tetragonal SrPt2GaGe in P4/nmm by DFT (r2SCAN) => Ga NQCC (absolute value) 15.7 MHz, highest-frequency Ga NQR line 7.83 MHz, Ge-site Vzz -6.81 ×10²¹ V/m², Ge-site field-gradient asymmetry parameter 0.00, Ge NQCC (absolute value) 32.3 MHz, highest-frequency Ge NQR line 5.38 MHz
rhombohedral SrY2Mg9 in R-3m by DFT (r2SCAN) => Bader partial charge averaged over Sr sites 1.27 e, Bader partial charge averaged over Y sites 1.17 e